Simulation summary

Calculations on C on Si's site next to Mg on Si's site in β-Si3N4 (space group P63/m) (in its lowest form at each charge) with HSE06 (remark: not checked against measurements) yield a relaxation volume in charge state -1 with the Fermi level at the valence band maximum of 4.9 Å³ and a charge-state -1 relaxation volume, Fermi level pinned to the conduction band edge of 2.7 Å³.
Calculations on an In atom (bonded to 6 O; 3.99 Å from the defect) at an O vacancy (charge +2; the missing O was bonded to 4 In; nearest metals In at 2.3 Å, In at 2.3 Å, In at 2.5 Å, In at 2.7 Å and Ga at 3.8 Å) in amorphous In-Ga-O with In:Ga = 2:1 with HSE06 on r²SCAN geometries (remark: such values missed their lab check, which had only other elements; a learned potential made the glass) yield a C_Q (e²qQ/h) of ¹¹⁵In of -80 MHz.
With rev-vdW-DF2, we obtain for the reaction Si2H6* → SiH3SiH2* + H* on Ni/Si-terminated NiSi(111) precovered with 1.3 iPr-amd per nm² (1.54 nm² cell, iPr-amd: N,N'-diisopropylacetamidinate) (remark: this method missed its lab check on clean surfaces' barriers; the layer rearranges into a higher form than its reference, and a lower one may exist; the barrier may be far too high, as the top wasn't joined to the reactant; no saddle, as the path falls straight to the products) a maximum energy along the proposed path relative to the separately adsorbed products of 1.57 eV.
Calculations on a substitutional osmium impurity at the titanium site (Os_Ti) in antiferrodistortive SrTiO₃ (charge +4, atom: O with 1 Os at 1.86 Å, 1 Ti at 2.19 Å and 4 Sr at 2.78 to 2.92 Å, 1.9 Å from the defect) with r2SCAN yield a ground-state partial charge on oxygen from Bader analysis of -1.05 e.
Calculations on acetylacetone (enol) adsorbed on fluorinated α-Al2O3(1-102), with 8.2 terminal F and 8.2 bridging F per nm² (0.82 intact molecules per nm²) with r²SCAN+rVV10 (remark: the surface is metastable, as it has a lower form; a bond of the surface opens) yield a surface preparation energy (distortion to the adsorption geometry) of 1.67 eV, an adsorbate preparation energy of 1.01 eV, an interaction energy of the deformed adsorbate and surface of -5.39 eV and a ΔE_c,nl on adsorption (nonlocal dispersion term) of -0.38 eV.
Calculations on the Mg_Cu–Mg_Cu defect pair in Cu (space group Fm-3m) (cell with 108 lattice sites, actual separation 2.71 Å, nominal site separation 2.53 Å, 4 mutual host neighbours) with PBEsol on rescaled r²SCAN geometries (remark: the same calculation in r2SCAN missed its lab check on indium's pairs in Cu and Ag) yield an E_b (positive if bound) of -0.159 eV.
With HSE06, we obtain for V_Ga near the interface of SiO₂ on polar GaN surfaces (in GaN, 0.6 Å from interface 1 (GaN (0001), Ga face, against SiO₂), 3 N + 1 O neighbours) (remark: one site in one model; includes a wider rearrangement of the stack; the carrier is trapped on other atoms nearby; this method missed its lab check) an effective Hubbard correlation energy U of the defect at charge +1 of 2.35 eV.
With r²SCAN ΔSCF on r²SCAN+rVV10 geometries, we obtain for an S atom (in HMnS; bonded to H and Mn; accepting an H bond from O) of the adsorbed product of the step O-Mn(EtCp)* + H2S → O-Mn(SH)* + EtCpH (earlier: Mn(EtCp)2 binds at O-H and loses EtCp as EtCpH) on hydroxylated α-cristobalite SiO₂(101) (single silanols, 4.9 OH/nm²) (0.61 nm⁻² coverage) (remark: its lab check passed, but had no case like this; the product may have lower forms) a S 2p3/2 core ionization energy (relative to the vacuum level of the surface with no adsorbate, calibrated using one experimental peak) of 167.36 eV.
Calculations on interstitial hydrogen in amorphous indium yttrium oxide (In:Y = 5:1) (average over sites) with HSE06 (remark: a learned potential made the glass; not checked against measurements; in r2SCAN it would probably ionise first at some sites) yield a lowest elementary-step migration energy of metal-bound H to another metal, charge -1 of 0.80 eV.
With TASK, we obtain for O vacancy with added N near the amorphous HfO₂/amorphous SiO₂ interface (d_int = 5.5 Å (in a-HfO₂, from interface #1)) (remark: one site in one model; a metastable level in HSE06; the defect moves or rebonds away from this site; includes a wider rearrangement of the stack; an unsure charge correction; the same calculation in HSE06 missed its lab check) a (+4/+3) charge transition level above the VBM of amorphous HfO₂ of 2.12 eV and a (+3/+2) charge transition level above the VBM of amorphous HfO₂ of 1.04 eV.
With rev-vdW-DF2 on r²SCAN+rVV10 geometries, we obtain for the reaction Mg-O + H2 → Mg-H + H-O of one molecule with one Mg-O bond in non-crystalline MgSiO₃ (single representative site, r(Mg–O) = 1.99 Å, 5 O on the attacked Mg, 1 Si + 2 Mg on the leaving O, angles to the bond 121°/145°) (remark: barely checked against measurements; a learned potential made the glass; other bonds change too; probably about 0.2 eV too low, to judge by coupled cluster on molecules; the search is unsure in glasses with a metal; the attacked bond doesn't fully break; a higher saddle may lie on the way) a saddle-point energy (isolated molecule + pristine glass taken as zero) of 2.05 eV and an E_TS − E(lowest state of the molecule beside the bond) of 1.75 eV.
With r2SCAN, we obtain for Na in solid solution in RuTi (space group Pm-3m) (Δμ_i ≤ 0 and vacancy E_f ≥ 0 as the only bounds on the rich limits, no limits from other compounds) (remark: this method missed its lab check; may not be converged with the cell's size; this route is in doubt) an activation energy for Ti-vacancy-mediated diffusion at equilibrium under Ru-rich conditions, referenced to the most stable site of 5.01 eV and an equilibrium E_a for Ti-vacancy-assisted diffusion from the ground-state site, Ti-rich of 7.69 eV.
With PBE0-D3(BJ)//ωB97X-D3(BJ), we obtain for the pre-reaction complex of the gas-phase protolysis ZrCl₃F + HF → ZrCl₂F₂ + HCl (spin singlet) (remark: not checked against measurements) an enthalpy change from the free reactants at 298 K of -26.5 kJ mol⁻¹.
With r2SCAN, we obtain for a Ga atom (bonded to 5 O at 1.84 to 2.09 Å) in amorphous Ga₂O₃ (a-Ga₂O₃) (non-defective cell, melt-quench realization 6) (remark: such values missed their lab check; a learned potential made the glass) a ⁷¹Ga NMR quadrupolar coupling parameter C_Q of 8.9 MHz and a η_Q of 0.81.
With r²SCAN with a full core hole, we obtain for an O atom (neighbours Ga at 1.83 Å (which has 4 O), Zn at 2.06 Å (4 O), In at 2.14 Å (5 O), Zn at 2.16 Å (5 O); 2.58 Å from the defect) at an O vacancy (charge +2; the missing O was bonded to 2 In and 1 Ga; nearest metals In at 2.2 Å, Ga at 2.3 Å, In at 2.6 Å, In at 3.0 Å and Ga at 3.4 Å) in amorphous In-Ga-Zn oxide (In:Ga:Zn = 3:2:1) (1 eV broadening, energy scale calibrated to ZnO's measured peak) (remark: not checked against measurements; a learned potential made the glass) an O K-edge peak absorption cross section (single peak) of 1.08 Mb.
With PBE0-D3(BJ)//ωB97X-D3(BJ), we obtain for the gas-phase dissociative ionization e⁻ + GaH2(hmds) → GaH(hmds) + H⁺ + 2 e⁻ (hmds: bis(trimethylsilyl)amido) (remark: not checked against measurements) a thermochemical reaction threshold ΔE(0 K) of 16.87 eV.
Calculations on the Rh(111) surface step N₂O(a) → N₂(a) + O(a) (1.9 MeCp/nm² preadsorbed) (1.57 nm² of surface per periodic cell) with rev-vdW-DF2 (remark: this method missed its lab check on clean surfaces' barriers) yield an energy barrier for the surface reaction from the adsorbed initial state of 0.11 eV, an E_TS − E(separately adsorbed products) of 2.41 eV and an E_TS − E(gas-phase reactant) of -0.72 eV.
Calculations on a Ga atom (bonded to 4 O; 3.09 Å from the defect) at an O vacancy with one H 3.7 Å away (charge -1; as H on metal; the missing O was bonded to 1 Ga and 3 Zn; the metals nearest to the vacant site are Ga at 1.3 Å, Ga at 1.7 Å, Zn at 2.3 Å, Zn at 3.3 Å and Zn at 3.4 Å) in amorphous In-Ga-Zn oxide (In:Ga:Zn = 1:3:6) with r2SCAN (remark: such values missed their lab check; a learned potential made the glass; metals trap two of the electrons, and in HSE06 such forms are almost never as stable as charge +1) yield a ⁷¹Ga NMR quadrupolar coupling parameter C_Q of -19.4 MHz and a η_Q of 0.74.
With LDA, we obtain for rock-salt MgO with 1 Zr for Mg and 2 Li for Mg in 16 formula units (lowest arrangement found, stress-free, space group Cm, pseudocubic axes a ≤ b ≤ c) (remark: the same calculation in PBEsol on the r2SCAN+rVV10 structure missed its lab check) an optical dielectric constant ε_opt (E ∥ a) of 3.32, an electronic dielectric constant ε_∞ along b of 3.31 and a c-axis electronic dielectric constant of 3.32.
Calculations on interstitial H in amorphous In-W oxide (In:W = 5:1) (charge -1, as a hydroxyl whose O is bonded to In at 2.16 Å, In at 2.25 Å, In at 2.33 Å, with the next O 1.69 Å from H) with r2SCAN (remark: a learned potential made the glass; this method's wavenumbers just missed their lab check) yield a harmonic vibrational frequency of the O-H stretch of 3305 cm⁻¹, a bond length d(O-H) of 0.986 angstrom and a Bader charge of H of 0.61 e.
With a mean-field microkinetic model on optB88-vdW//rev-vdW-DF2 (worse than guessing on published processes), we obtain for thermal ALD of Ni2Al3 on Al-terminated Ni2Al3(10-11) from NiCp(NO), then AlH(CH3)2 (doses: 10 Pa for 2 s then 100 Pa for 10 s, with 5 s purges) (remark: this model missed its lab check; growth from the precursor alone may be false; the model has no sink for the precursor's carbon, so any that stays limits growth; no growth of Ni2Al3, with solid C favoured; that may be false, as this functional puts deposition too far uphill; the co-reactant alone keeps depositing its own metal) a net number of Al atoms deposited per unit area per cycle at 200 °C of 0.012 atoms/nm² and a net number of Ni atoms deposited per unit area per cycle at 200 °C of 0.00 atoms/nm².
Calculations on a surface Ga atom (bonded to 4 N, and to Al of the adsorbate; 1.1 Å below the adsorbate-free surface's top heavy atom) beside reacted AlCl3 (split into AlCl2 (on Ga and N) and Cl (on Ga)) on bare GaN(10-10) (coverage 1.01 per nm²) with r²SCAN on r²SCAN+rVV10 geometries (remark: other products may be lower) yield an initial-state Bader charge of Ga (no core hole) of 1.56 e and a QTAIM charge of Ga in the presence of the core hole, including the hole's charge of 1.88 e.
Calculations on the wet-etch step in which HF in water breaks the Ge-O bond of the SiGe cluster model GeH(SiH₃)₂-OH (associative pathway, 3 additional explicit waters, etchant concentration 1 mol/L) with r²SCAN-D4/SMD//B3LYP-D4 (remark: this method missed its lab check; the change with temperature is unreliable) yield a log10(k_Eyring/s⁻¹) per bond at 80 °C with 1 mol/L etchant of 3.7.
With RPBE, we obtain for Al substituting for Ru at the Σ3 (111)[1-10] symmetric tilt grain boundary in CsCl-type RuAl (1.62 solute atoms per nm²) (remark: not checked against measurements) a segregation energy relative to the equivalent site in bulk RuAl (negative if bound), most stable site of -0.44 eV.
Calculations on the reaction H2O(g) → O(surface) + H2(g) on H-saturated 4H-SiC(000-1) (one H on each topmost C) after 1.0 O/nm² of adsorption (simulation cell with a 0.98 nm² cross-section parallel to the surface) with RPBE//r²SCAN+rVV10 (remark: r2SCAN+rVV10 missed its lab check on metals; a rebuilt layer, which a real surface needn't reach; on the hexagonally stacked one of this polytype's two terraces) yield an average ΔE of reaction over the coverage range from zero to the present coverage of 0.82 eV.
With rev-vdW-DF2, we obtain for the reaction (Cp)* → cyclo[CCHCHCHCH]* + H* on Si-terminated PtSi(011) (axes b < a < c) precovered with 15.8 Si per nm² (1.58 nm² of surface per periodic cell) (remark: not checked against measurements; the surface itself rearranges; the layer rearranges into a higher form than its reference, and a lower one may exist; an adsorbed state may be short-lived; the layer rearranges into a lower form than its reference; the search may have missed a lower arrangement of the layer) a ΔE_rxn (species adsorbed separately) of -0.25 eV.
Calculations on an unsupported 0.73-nm-thick nanosheet with (001) faces, made of ZrSi₂ (space group Cmcm) (at 300 K, for charge transport in the [100] direction in a slab of 4 atomic planes) with PBEsol + non-self-consistent spin-orbit coupling on rescaled r²SCAN geometries (remark: not checked against measurements) yield a ballistic conductance per unit width G/W of 3.79 G₀/nm, a Sharvin conductance per unit area of 0.404 ×10¹⁵ S/m², an area-normalized ballistic conductance relative to bulk of 1.19 and a conductivity relative to bulk at the same constant relaxation time of 0.879.
Calculations on a substitutional yttrium impurity at the aluminum site (Y_Al) in ordered Ga₀.₂₅Al₀.₇₅P (space group P-43m) (chemically ordered alloy, elemental reservoirs (Δμ_i = 0 for all species)) with HSE06 (remark: a hybrid suits this metal reservoir poorly; not checked against measurements) yield a midgap formation energy of 0.10 eV, a most stable charge state with the Fermi level at midgap of 0.00 e and a ΔE_f(q = 0) with the Fermi energy at the VBM of 0.10 eV.
Calculations on the reaction Si-H* + Co(iPr-amd)2 → Si-Co(iPr-amd)* + HiPr-amd (ligand exchange on a hydrogen-ended surface; iPr-amd = N,N'-diisopropylacetamidinato) on Si(100)-(2×1):H, one H per surface dimer atom (cell cross-section 1.18 nm² parallel to the surface) with r²SCAN+rVV10 (remark: crowded by its periodic images) yield a TS distance between the H and N atoms that become bonded of 1.57 angstrom, a TS distance between the Co and Si atoms that become bonded of 2.71 angstrom, a transition-state interatomic distance of the Si–H bond broken in the reaction of 1.73 angstrom, a TS bond length of the shorter of the two Co–N bonds that are cleaved of 2.00 angstrom, a R(Co-N) in the transition-state geometry, longer of the two bonds broken of 2.55 angstrom and a lower bound on the size of the imaginary frequency along the reaction coordinate at the TS of 929 cm⁻¹.
With r²SCAN ΔSCF on HSE06 geometries, we obtain for an Al atom (bonded to 1 O at 1.81 Å and 3 N at 1.89 to 1.91 Å; bonded to the added O; 1.7 Å into the Al0.25Ga0.75N from the interface at the N face (000-1) of Al0.25Ga0.75N) at an N dangling bond (backed by two Ga and one Al) with O in place of the N (charge 0; 1.2 Å into the Al0.25Ga0.75N from the interface at the N face (000-1) of Al0.25Ga0.75N) in a stack of Al2O3 on Al0.25Ga0.75N(0001) (remark: atoms' shifts narrowly missed their lab check; one small model of the interface; the glass has partly ordered; the frozen core made Al's shifts 12% off in test molecules) a ΔE_B(Al 2p) with respect to the mean E_B inside the Al₀.₂₅Ga₀.₇₅N without the defect of 0.41 eV.
Calculations on the reaction W-O + H2 → W-H + H-O of one molecule with one W-O bond in non-crystalline WO₃ (at one 1.7 Å bond picked for a low product, with the attacked W bonded to 4 O, and the leaving O to 1 W, in the product) with r²SCAN+rVV10 (remark: a learned potential made the glass; other bonds change too; its cells are open ones, with large voids; reducing the cations instead may be far more favourable; the attacked bond doesn't fully break) yield a Bader charge on W at the site of attack of 2.76 e, an atoms-in-molecules (AIM) net charge of the leaving oxygen of -1.11 e, an atoms-in-molecules (AIM) net charge of the molecule's attacking hydrogen of -0.26 e and a Bader charge q(H) of the transferred atom of 0.70 e.
Calculations on the hydrogen interstitial (Hᵢ) in ordered Mg₀.₇₅Cd₀.₂₅Te (space group P-43m) (alloy with ordered site occupancies) with r²SCAN+rVV10 with HSE06 band edges (remark: a lower state may be missing; spin-orbit coupling matters here, and is left out; the host's gap may be too narrow) yield a trap level E_t − E_v (-/+) of 1.39 eV and a trap depth E_c − E_t (-/+) of 1.36 eV.